First-principles data

## KCN [Pmmn]
r2SCAN meta-GGA results
volume: 22.6 Å³ per atom

## In6N3PAs2 [P31m, #157], at p = 8 GPa
r2SCAN meta-GGA results
density of states within about 0.4 eV of the Fermi level: 0.120 states/eV per atom

## intermetallic Ti4Ru3Ag [Pmmm, #47]
GGA-PBEsol results
calculated band gap: 0.00 eV

## intermetallic BaCdSn [P63/mmc, #194]
PET-OMAD-S (machine-learned potential) results
elastic constant C44: 24.00 GPa
Poisson's ratio (Hill average): 0.215
longitudinal speed of sound in a polycrystal: 3.099 km/s
transverse speed of sound in a polycrystal: 1.867 km/s
elastic Debye temperature: 192.6 K

## sodium barium tin chloride Na2BaSnCl6 [R3, #146]
HSE06 hybrid DFT results
lowest optical phonon at the zone centre (negative if imaginary): 63.18 cm⁻¹

## Ag2SiS3 [Cc, #9], at p = 6 GPa
GGA-PBEsol results
longest distance from S to its first shell of neighbours: 2.467 Å
change in volume: -8.197 %

## Cd4ZnS5 [R3m]
GGA-PBEsol results
volume: 23.6 Å³ per atom

## intermetallic Co4AgRuAl4 [P2/m, #10]
DFT-LDA results
net magnetic moment: 0.45 μB per atom

## intermetallic Nb3Rh [P4/mmm, #123]
GGA-PBEsol results
longitudinal speed of sound in a polycrystal: 5.670 km/s
transverse speed of sound in a polycrystal: 2.728 km/s
elastic Debye temperature: 359.5 K

## intermetallic Pd5Ag [P4/mmm, #123]
GGA-PBEsol results
lowest optical phonon at the zone centre (negative if imaginary): 68.41 cm⁻¹

## CsRhSe2 [P-3m1]
DFT-LDA results
remark: doubtful: it includes the strain energy of another functional's geometry
formation energy: -0.72 eV per atom

## magnesium hexafluorostannate (MgSnF6) [Fm-3m, #225], at p = 4 GPa
HSE06 hybrid DFT results
calculated band gap: 7.86 eV

## intermetallic ZrAuGa2 [P4/mmm, #123], at p = 1.5 GPa
HISS results
density of states within about 0.2 eV of the Fermi level: 0.272 states/eV per atom
mean Fermi velocity: 8.434 10⁵ m/s

## AgHI2 [I4/mcm, #140], lattice parameters set to KHI2 values
GGA-PBEsol results
calculated smallest direct gap: 0.803 eV

## sodium zinc phosphide NaZnP [P63/mmc, #194]
GW (G0W0@r2SCAN) results
calculated band gap: 2.16 eV

## NbRuGe [P-6m2]
rMS-RPBEl results
formation energy: -0.47 eV per atom